DFT results

crystal & space group & system & method & result \\
\hline
Fe1 Ni5 Pt6 & Cmmm & - & DFT (r2SCAN) & electronic DOS in a window of about ±0.4 eV centered on the Fermi energy 0.874 states/eV per atom; spin polarisation in the vicinity of the Fermi level -57.04 %; maximum spin magnetic moment on a single atom 3.426 Bohr magnetons \\
As1 C2 Sb1 Ta4 & P$\bar{6}$m2 & point defect Ge$_{\mathrm{As}}$, substituted fraction x = 1/4 & DFT (PBEsol) & electronic DOS in a window of about ±0.4 eV centered on the Fermi energy 0.374 states/eV per atom \\
Au & - & - & DFT (PBEsol) & electronic DOS in a window of about ±0.4 eV centered on the Fermi energy 0.285 states/eV per atom \\
Al1 Co2 Ti1 & P4/mmm & point defect Zr$_{\mathrm{Ti}}$, substituted fraction x = 1/8 & DFT (r2SCAN) & electronic DOS in a window of about ±0.4 eV centered on the Fermi energy 0.322 states/eV per atom; spin polarisation in the vicinity of the Fermi level 81.97 %; total spin moment m$_{s}$ of the cell 8.228 Bohr magnetons; maximum spin magnetic moment on a single atom 0.888 Bohr magnetons \\
Co1 La1 Sr1 Y2 & P2/m & point defect Zr$_{\mathrm{La}}$, substituted fraction x = 1/6 & DFT (r2SCAN) & electronic DOS in a window of about ±0.4 eV centered on the Fermi energy 1.081 states/eV per atom \\
Ge2 Sn1 & Cm & - & BLYP & electronic DOS in a window of about ±0.4 eV centered on the Fermi energy 0.117 states/eV per atom \\
Fe1 La2 Mg1 O6 & R$\bar{3}$ & neutral point defect O$_{\mathrm{i}}$, supercell of 40 atoms & DFT (r2SCAN) & electronic DOS in a window of about ±0.4 eV centered on the Fermi energy 0.115 states/eV per atom; spin polarisation in the vicinity of the Fermi level 58.64 %; total spin moment m$_{s}$ of the cell 16 Bohr magnetons; maximum spin magnetic moment on a single atom 3.263 Bohr magnetons \\
Au6 Cu1 In1 Sn8 & P$\bar{3}$m1 & neutral point defect Au$_{\mathrm{i}}$, supercell of 48 atoms & DFT (r2SCAN) & electronic DOS in a window of about ±0.4 eV centered on the Fermi energy 0.340 states/eV per atom \\
Ru2O5 & C2/c & F substituting for O (site 2 of 3), 1 in 20 & r2SCAN+D3(BJ) & electronic DOS in a window of about ±0.4 eV centered on the Fermi energy 0.607 states/eV per atom \\
Au1 Ba2 S3 & C2/m & point defect Cu$_{\mathrm{Au}}$, substituted fraction x = 1/5 & DFT (PBEsol) & electronic DOS in a window of about ±0.4 eV centered on the Fermi energy 0.100 states/eV per atom \\
Cu2Te & Cmcm & neutral Cu vacancy (11-fold site), 36-atom cell & BEEF-vdW & electronic DOS in a window of about ±0.4 eV centered on the Fermi energy 0.417 states/eV per atom \\
Al5 Ru8 Ti3 & I4mm & neutral point defect V$_{\mathrm{Ru}}$ (site 4 of 4), supercell of 32 atoms & optPBE-vdW & electronic DOS in a window of about ±0.4 eV centered on the Fermi energy 0.621 states/eV per atom \\
Ti2IrRhCo2Al2 & P-4m2 & neutral Rh vacancy, 32-atom cell & DFT (PBEsol) & electronic DOS in a window of about ±0.4 eV centered on the Fermi energy 0.529 states/eV per atom; spin polarisation in the vicinity of the Fermi level 30.60 %; total spin moment m$_{s}$ of the cell 4.704 Bohr magnetons; maximum spin magnetic moment on a single atom 0.829 Bohr magnetons \\
Mo4 Ni3 & Cmmm & point defect Ti$_{\mathrm{Mo}}$ (15-fold site), substituted fraction x = 1/16 & N12 & electronic DOS in a window of about ±0.4 eV centered on the Fermi energy 1.165 states/eV per atom \\
Pd1 Sb1 Zr1 & Pnma & neutral point defect V$_{\mathrm{Pd}}$, supercell of 24 atoms & OFR2 & electronic DOS in a window of about ±0.4 eV centered on the Fermi energy 0.515 states/eV per atom \\
Hf3 N1 Zr1 & Pm$\bar{3}$m & - & r2SCAN+D3(BJ) & electronic DOS in a window of about ±0.4 eV centered on the Fermi energy 0.794 states/eV per atom \\
Mg2YPd4Zn & R-3m & - & DFT (PBEsol) & electronic DOS in a window of about ±0.4 eV centered on the Fermi energy 0.428 states/eV per atom \\
Au1 La2 Pt1 Zn4 & Amm2 & neutral point defect V$_{\mathrm{La}}$ (next to 3 Au and 10 Zn), supercell of 32 atoms & DFT (PBEsol) & electronic DOS in a window of about ±0.4 eV centered on the Fermi energy 0.553 states/eV per atom \\
Bi1 C3 Ti4 & P6$_{3}$/mmc & point defect As$_{\mathrm{Bi}}$, with 12.5% arsenic & hybrid DFT (HSE06) & electronic DOS in a window of about ±0.4 eV centered on the Fermi energy 0.354 states/eV per atom \\
Au9CuAg2 & Cmmm & - & hybrid DFT (HSE06) & electronic DOS in a window of about ±0.4 eV centered on the Fermi energy 0.226 states/eV per atom; mixing enthalpy with respect to P4/mmm Au$_{3}$Cu and P4/mmm Au$_{3}$Ag 12.58 meV per atom \\
CoPt4Ni4 & I4/mmm & Ag substituting for Ni, 1 in 12 & OFR2 & electronic DOS in a window of about ±0.4 eV centered on the Fermi energy 1.256 states/eV per atom; spin polarisation in the vicinity of the Fermi level -52.37 %; total spin moment m$_{s}$ of the cell 18.8 Bohr magnetons; maximum spin magnetic moment on a single atom 1.972 Bohr magnetons \\
CuAl2-type Ta2Ni & I4/mcm & Ag substituting for Ni, 1 in 8 & DFT (r2SCAN) & electronic DOS in a window of about ±0.4 eV centered on the Fermi energy 0.836 states/eV per atom \\
Hf3 Si2 & P4/mbm & point defect Sn$_{\mathrm{Si}}$, substituted fraction x = 1/12 & hybrid DFT (HSE06) & electronic DOS in a window of about ±0.4 eV centered on the Fermi energy 0.507 states/eV per atom \\
A15 V$_{3}$Ir & - & point defect Rh$_{\mathrm{Ir}}$, substituted fraction x = 1/8 & hybrid DFT (HSE06) & electronic DOS in a window of about ±0.4 eV centered on the Fermi energy 0.421 states/eV per atom \\